Crystal, Symmetry, Functional, Remark, Result
Hf3VP4, No. 156, DFT (r2SCAN), "metallic, and in good metals electrons carry most of the heat", K/G 1.46; v_l 5.48 km s⁻¹; v_t 3.28 km s⁻¹; average sound velocity 3.63 km s⁻¹; Debye characteristic temperature 418 K; amorphous limit of the lattice thermal conductivity 1.0 W/m-K
CsCdUI6, P312, r²SCAN+U, -, cell volume per atom 52.6 Å3/atom